Simulation summary

According to PET-OMat-S (machine-learned potential), Ag5Cu3 (R3m) has a B$_0$ of 101 GPa.
At the PBEsol level, CaAuBi$_2$ (#139) shows a B$_0$ of 56 GPa.
According to PET-OMAD-S (machine-learned potential), LiZrRhSn (F-43m) has a B$_0$ of 126 GPa.